Calculations on beta-Tl$_{4}$CrI$_{6}$ with r2SCAN+U+rVV10 yield a field gradient Vzz (Cr) of -5.43 ×10²¹ V/m², a field gradient's asymmetry (Cr) of 0.22, a quadrupole coupling size (Cr) of 19.7 MHz and a highest NQR line (Cr) of 9.92 MHz.
With r²SCAN, we obtain for NbCoRh [Ima2] a mean Bader charge (Nb) of 1.22 e, a mean Bader charge (Co) of -0.43 e and a mean Bader charge (Rh) of -0.79 e.
Calculations on Hf$_{2}$Ni$_{3}$Cu$_{2}$ [C2/m] with r²SCAN yield a states at the Fermi level of 0.70 per eV per atom.
With r2SCAN+rVV10, we obtain for C7H14ClNS2Sn [P-1] a volume of 11 Å³ per atom.
Calculations on BaIrPdGa$_{2}$ [P4/nmm] with r²SCAN yield an electrons per atom (filled shells, Ga 4s) of 1.3, a band centre from the Fermi level (filled shells, Ga 4s) of -6.54 eV, an electrons per atom (filled shells, Ga 4p) of 2.1 and a band centre from the Fermi level (filled shells, Ga 4p) of -3.10 eV.
Calculations on Ba$_{2}$Mg$_{6}$AgGa [R$\bar{3}$m] with r²SCAN yield a states at the Fermi level of 0.47 per eV per atom.
Calculations on Ra3MnSn2O9 [P-3m1] with r2SCAN+U yield a mean Bader basin volume (Ra) of 23.1 Å³, a mean Bader basin volume (Mn) of 7.2 Å³, a mean Bader basin volume (Sn) of 9.9 Å³ and a mean Bader basin volume (O) of 12.5 Å³.
With r2SCAN+rVV10, we obtain for K$_{2}$SnGeBr$_{6}$ [R3] a nearest neighbours (Ge–Br) of 2.59 Å, a nearest neighbours (Sn–Br) of 2.76 Å and a nearest neighbours (K–Br) of 3.26 Å.